crystal, symmetry, case, theory, remark, result
Cd3Zn3S4Te2, P3m1, -, DFT-HSE06, -, calculated largest gap near E_F 1.299 eV; calculated E_LUMO − E_HOMO 1.299 eV
Pt3Ni4, R-3m, "(11-20) slab, 4.0 Å film", DFT-r2SCAN, -, magnetization M 0.79 Bohr magnetons per atom
ScVO3, R3c, -, DFT-r2SCAN, -, mean atomic volume 10.9 A^3/atom
Sr2GeO4, I4/mmm, -, DFT-r2SCAN, doubtful, direction-averaged hole mass m_h (harmonic mean) 1.373 m_0
Cs2PdH2, Pnnm, -, DFT-r2SCAN, doubtful, direction-averaged hole mass m_h (harmonic mean) 1.842 m_0
Cd6Te5Se, I222, -, DFT-r2SCAN, doubtful: it includes the strain energy of another functional's geometry, formation energy referenced to the P3121 phases of CdTe and CdSe 6.348 meV per atom
NiAs-type BaO, -, "(11-20) slab, 11.2 Å film", HSEsol, doubtful: it includes the strain energy of another functional's geometry, surface energy γ 0.65 J/m2
Cu2HgSnTe4, I-42m, "Ge substituting for Hg, 1 in 4", DFT-HSE06, -, calculated E_LUMO − E_HOMO 0.000 eV
LaAlTaNbO8, P2, -, DFT-HSE06, doubtful, direction-averaged hole mass m_h (harmonic mean) 1.230 m_0
ZrCoZnIn, F-43m, "neutral Zn-on-Zr antisite, 32-atom cell", DFT-r2SCAN, -, "avg. 1NN radial relaxation around the defect (+ outward, − inward) -0.147 angstrom; maximum atomic displacement in the host lattice 0.260 angstrom"
Ta2NbFe9, R-3m, "neutral niobium-on-iron antisite (site 2 of 3), 36-atom cell", BEEF-vdW, -, electronic DOS in a window of about ±0.4 eV centered on the Fermi energy 1.115 states/eV per atom; spin polarisation near the Fermi level -9.78 %; net magnetic moment of the simulation cell (spin only) 38.74 μB; max. atomic spin moment m_s 1.922 μB
Mg8La, I4/mmm, -, SevenNet-0 (machine-learned potential), doubtful: it relaxed to a cell whose proportions differ from the given one's by over 8%, isotropic shear modulus μ (Hill approximation) 12.64 GPa; Hill-averaged Young's modulus 34.00 GPa; stiffness matrix element C11 53.65 GPa; stiffness matrix element C12 26.41 GPa; stiffness matrix element C13 30.54 GPa; stiffness matrix element C33 47.70 GPa
orthorhombic CaZrO3, Pnma, "carbon-on-oxygen substitution (3-fold site), 1 in 24", DFT-PBEsol, -, substitution energy E_sub 9.35 eV
MgBiO3, R3, "calcium-on-magnesium substitution (site 1 of 2), 1 in 8", DFT-HSE06, -, calculated largest gap near E_F 2.102 eV; calculated E_LUMO − E_HOMO 2.102 eV
Na2TlNbO4, I-42m, "(100) slab, 8.8 Å film", DFT-r2SCAN, -, CBM depth below vacuum 3.45 eV
AcFBrI, -, "O substituting for F in a sheet, 1 in 9", r2SCAN+rVV10, doubtful: it includes the strain energy of another functional's geometry, substitution energy E_sub 3.26 eV